Formula  Space group  System  Functional  Result
orthorhombic indium(III) telluride (In₂Te₃)  Cmc2₁  under biaxial strain of +1% in the (001) plane  HSE06+D3  longest center-to-vertex distance in the Te coordination polyhedron 3.081 Å
triclinic Cu₄Pb₄TeSSe₄  P1̄  under biaxial strain of -1.2% in the (100) plane  r²SCAN  longest center-to-vertex distance in the Te coordination polyhedron 2.680 Å; relative change in the (100) interplanar spacing 1.685 %
distorted 1T-niobium ditelluride  -  under biaxial strain of -1.5% in the (100) plane  r²SCAN  longest center-to-vertex distance in the Te coordination polyhedron 2.931 Å
monoclinic Cu₄Ge₂TeSSe₄  Cm  under biaxial strain of -1% in the (010) plane  HSE06  longest center-to-vertex distance in the Te coordination polyhedron 2.630 Å; relative change in the (010) interplanar spacing 0.727 %